(110)-oriented zinc-blende GaN surface (F4̄3m, cubic) | DFT-r2SCAN | valence band maximum below the vacuum level: 5.92 eV [expt.: GaN (P63mc): ionisation energy = 7.5 eV (p-type; sum of electron affinity and band gap)]
CaPbCl4 (C2/m), (100) surface | r2SCAN+rVV10 | valence band maximum below the vacuum level: 7.56 eV
(121)-oriented Ca₂GeS₄ surface (Pnma, orthorhombic) | DFT-r2SCAN | valence band maximum below the vacuum level: 5.61 eV
tetragonal CsPb2Cl5 (I4/mcm), (001) surface | r2SCAN+rVV10 | valence band maximum below the vacuum level: 5.54 eV
(010)-oriented huebnerite MnWO₄ surface | r2SCAN+U | valence band maximum below the vacuum level: 6.04 eV
(001)-oriented BaAg₂GeS₄ surface (I4̄2m, tetragonal) | DFT-r2SCAN | valence band maximum below the vacuum level: 5.27 eV
(010)-oriented Ag₂HgSiSe₄ surface (Pc, monoclinic) | r2SCAN+rVV10 | valence band maximum below the vacuum level: 5.68 eV
(001)-oriented AgInS₂ surface (P4̄m2, tetragonal) | r2SCAN+rVV10 | valence band maximum below the vacuum level: 5.47 eV
6H-SiC (P63mc), (11-20) surface | DFT-r2SCAN | valence band maximum below the vacuum level: 5.59 eV [expt.: SiC (cubic, F-43m): ionisation energy = 7 eV (photoemission threshold)]
(110)-oriented defect spinel Zn₂Ti₃O₈ surface | DFT-r2SCAN | valence band maximum below the vacuum level: 7.94 eV
(110)-oriented ZnBe₂₆Se₂₇ surface (F4̄3m, cubic) | DFT-r2SCAN | valence band maximum below the vacuum level: 6.23 eV
(110)-oriented NiSiO₃ surface (C2/c, monoclinic) | DFT-r2SCAN | valence band maximum below the vacuum level: 6.73 eV
ZrOTe (P4/nmm), (001) surface | r2SCAN+rVV10 | valence band maximum below the vacuum level: 5.48 eV
(100)-oriented Zn₂AlO₂N surface (Cmc2₁, orthorhombic) | r2SCAN+rVV10 | valence band maximum below the vacuum level: 5.82 eV
La(HCO2)3 (R3m), (11-20) surface | DFT-r2SCAN | valence band maximum below the vacuum level: 6.99 eV
(201)-oriented YAlGeO₅ surface (Pbam, orthorhombic) | DFT-r2SCAN | valence band maximum below the vacuum level: 6.97 eV
(001)-oriented BaHfN₂ surface (P4/nmm, tetragonal) | r2SCAN+rVV10 | valence band maximum below the vacuum level: 2.16 eV
(100)-oriented zircon-type NdCrO₄ surface | DFT-r2SCAN (remark: 4f levels left out) | valence band maximum below the vacuum level: 5.02 eV
(101)-oriented K₂TeBr₂Cl₄ surface (P2₁/c, monoclinic) | r2SCAN+rVV10 | valence band maximum below the vacuum level: 6.53 eV
(100)-oriented InSbS surface (C2/m, monoclinic) | r2SCAN+rVV10 | valence band maximum below the vacuum level: 5.38 eV
(101̄1)-oriented Mg₂MnF₆ surface (P3̄1m, trigonal) | r2SCAN+U | valence band maximum below the vacuum level: 7.03 eV
(101)-oriented Sr₃In₂O₆ surface (I4/mmm, tetragonal) | DFT-r2SCAN | valence band maximum below the vacuum level: 4.67 eV
(120)-oriented Ni₅GeO₄(BO₃)₂ surface (Pmc2₁, orthorhombic) | r2SCAN+U | valence band maximum below the vacuum level: 4.77 eV
(100)-oriented Cs₂Ti₄O₉ surface (C2/m, monoclinic) | DFT-r2SCAN | valence band maximum below the vacuum level: 3.79 eV
LiNiVO4 (P4322), (110) surface | DFT-r2SCAN | valence band maximum below the vacuum level: 5.93 eV
BiScSe3 (Pnma), (001) surface | r2SCAN+rVV10 | valence band maximum below the vacuum level: 5.70 eV
CdMoTeO6 (P-421m), (001) surface | r2SCAN+rVV10 | valence band maximum below the vacuum level: 8.29 eV
Sr-hardystonite (Sr₂ZnSi₂O₇), (101)-oriented surface | DFT-r2SCAN | valence band maximum below the vacuum level: 5.58 eV
Cu2HgSnSe2S2 (C2), (100) surface | DFT-r2SCAN | valence band maximum below the vacuum level: 5.05 eV
(0001)-oriented Pb₂SbI surface (R3̄m, rhombohedral) | DFT-r2SCAN | valence band maximum below the vacuum level: 4.63 eV
(101̄)-oriented Ca₂TaMoO₆ surface (P2₁/m, monoclinic) | DFT-r2SCAN | valence band maximum below the vacuum level: 2.24 eV
Ba6PtTi5O18 (P3m1), (11-20) surface | DFT-r2SCAN | valence band maximum below the vacuum level: 5.57 eV